First-principles data

r2SCAN+D3(BJ) predicts that trigonal BiClH2I3Sc [P3m1] has a volume of 24 Å³/atom.
WC predicts that orthorhombic Fe3MnNi8 [Fmmm] has a net moment of 1.4 μB/atom.
LDA predicts that cubic RhRuTiTl [F-43m] has an energy of formation of -0.3 eV/atom.
PET-OMat-S (machine-learned potential) gives tetragonal Al5Cu4Ta [P4/mmm] (remark: doubtful: it relaxed to a cell whose proportions differ from the given one's by over 8%; without LO-TO splitting) a top optical phonon of 289 cm-1.
SevenNet-0 (machine-learned potential) gives tetragonal In2MgN4Si [I-42m] a shear modulus (Hill average) of 65.40 GPa, a Young's modulus (Hill average) of 169.3 GPa, an elastic constant C11 of 191.2 GPa, an elastic constant C12 of 100.8 GPa, an elastic constant C13 of 114.8 GPa and an elastic constant C33 of 191.8 GPa.
HSE06 gives trigonal CGe [P3m1] (under an applied pressure of 6 GPa) a lattice constant a of 3.192 Å, a lattice constant c of 36.56 Å, a density of 6.101 g/cm³, a mean distance to the nearest neighbour of 1.955 Å, a shortest distance from Ge to its first shell of neighbours of 1.955 Å and a longest distance from Ge to its first shell of neighbours of 1.964 Å.
PET-OMat-S (machine-learned potential) predicts that bcc Rb has a shear modulus (Hill average) of 0.59 GPa, a Young's modulus (Hill average) of 1.69 GPa, an elastic constant C11 of 4.16 GPa, an elastic constant C12 of 3.67 GPa, an elastic constant C44 of 1.06 GPa and a Poisson's ratio (Hill average) of 0.426. In experiments on it, the shear modulus is 0.91 GPa (bcc), the Young's modulus is 2.35 GPa (bcc), the C11 is 2.96 GPa (bcc), the C12 is 2.44 GPa (bcc), the C44 is 1.71 GPa (cubic, single crystal, 170 K) and the Poisson's ratio is 0.3 (bcc, 298 K).
r2SCAN-L predicts that CaRhSe3 [Cmcm] (+1% biaxial strain in the (001) plane) has a computed band gap of 0.0 eV.
PET-MAD-S 1.6 (machine-learned potential) gives IrSn2 [Fm-3m] a bulk modulus of 110 GPa.
r2SCAN gives orthorhombic Cu3MnSe2Te2 [Cmm2] a volume of 23 Å³/atom.
r2SCAN predicts that Cu2CdSnTe4 [I-42m] (+3% uniaxial strain along [100], other dimensions held) has an energy relative to the unstrained cell of 5.137 meV/atom and a uniaxial stress, positive in tension of 1.861 GPa.
r2SCAN predicts that Ta6FeBi2 [P-62m] (on the lattice of Zr6FeBi2) has a computed band gap of 0.0 eV.